Calculated properties

crystal  symmetry  system  theory  remark  isotropic hyperfine coupling constant of ¹⁷⁷Hf [MHz]  axial part (A∥ − A_iso)/2 of the ¹⁷⁷Hf hyperfine tensor [MHz]
HfO2  Pca21  Ti on Hf's site next to interstitial O, charge -1, spin 1/2, about C1 symmetry, nucleus: Hf with 8 O at 2.05 to 2.39 Å, 4.37 Å from the atom with the most spin  DD-PBE0 on HSE06 geometries  this charge is never the stable one; the electron may be partly the host's own; the isotropic part lacks core polarization  0.61  2.51